crystal & symmetry & system & functional & remark & relative energy E$_{rel}$ (reference: Fd$\bar{3}$m ordering) [meV/atom] \\
\hline
NaTl & P4/mmm & Pm$\bar{3}$m site ordering & PBE & doubtful & 19.74 \\